Calculations on Sc2ZrN2 (R-3m, rhombohedral) with PBEsol yield a lowest optical phonon frequency at Γ (imaginary shown as negative) of 157.9 1/cm.

Calculations on a substitutional Ge impurity at the Pd site (Ge_Pd) in PdAl (P2_13, cubic) (1 out of 16) with N12 (remark: doubtful) yield an energy of substitution of 2.07 eV.

Calculations on a neutral Pd-on-Mg antisite (Pd_Mg) in MgPd5Ga (P4/mmm, tetragonal) (supercell size: 28 atoms, reference: pure elements) with HSE06 (remark: doubtful: it includes the strain energy of another functional's geometry) yield a defect formation energy of 1.97 eV.

With rev-vdW-DF2, we obtain for a substitutional Zn impurity at the In site (Zn_In) in Sc3Rh2In3 (P-62m, hexagonal) (1 out of 9) a DOS within ~0.4 eV of EF of 0.633 states/eV per atom.

Calculations on a sheet of MnAs2F12 (P-1) (1 layer) with HSEsol yield a calculated E_gap of 5.20 eV.

Calculations on the (100) surface plane of ordered RbCl0.8I0.2 (I4/mmm, tetragonal) (film thickness 9.6 Å) with PBEsol yield a calculated smallest direct gap of 3.216 eV.

With r²SCAN+SOC, we obtain for a neutral vanadium-on-W antisite in VWCr2 (P4/mmm, tetragonal) (supercell size: 32 atoms, reference: pure elements) a defect formation energy of -0.16 eV.

Calculations on the (10-10) surface of KAg2 (P63/mmc) (5.0 Å film) with r²SCAN+D3(BJ)-ATM (remark: doubtful: it includes the strain energy of another functional's geometry) yield a surface energy per unit area of 0.46 J/m².